DFT results

r2SCAN run on LaScIn in P4/nmm finished: shortest Sc–In distance = 3.05 Å, shortest La–In distance = 3.43 Å